DFT results

## Zr3CoSi3 (C2/m)
HSE06 results
density of states N(E) averaged over approximately EF ± 0.4 eV: 0.375 states/eV per atom

## orthorhombic WRh2 (Pnma)
WC results
remark: doubtful: it includes the strain energy of another functional's geometry
E_f: -0.3 eV per atom